DFT results

According to r²SCAN+rVV10, the reaction Si-O-H* + Ti(OMe)4 → Si-O-Ti(OMe)3* + MeOH (next cycle's ligand exchange; following O-H* + SiCl4 → O-SiCl3* + HCl and then O-SiCl3* + H2O → O-SiCl2(OH)* + HCl and then O-SiCl2(OH)* + H2O → O-SiCl(OH)2* + HCl and then O-SiCl(OH)2* + H2O → O-Si(OH)3* + HCl; the grafted Si is bonded to one O of the surface) on α-cristobalite SiO2(101) surface with 4.9 single silanol groups/nm² (cell area 1.63 nm²) has an equilibrium length of the product's newly created Ti-O bond of 1.83 Å.